Computed values

According to transition-state theory on rev-vdW-DF2//r2SCAN+rVV10 (no better than guessing on published processes), the initial uptake of SiHCl3 with no inhibitor on bare Ge(100), with buckled dimers (p(2×2)) versus amorphous SiO2 with 4.1 OH per nm² (precursor at 10 Pa) (remark: this method missed its lab check on sticking probabilities; first steps on ideal surfaces, not a film's selectivity; one patch of a glass that a learned potential made; the limits are for a further step that takes 1 s or no time; the slab has a lower form; this approach missed its lab check on selectivity; uptake on SiO2 may be too low) has a log10(uptake rate on bare Ge / uptake rate on SiO$_{2}$) at 500 °C (lower bound) of -0.1.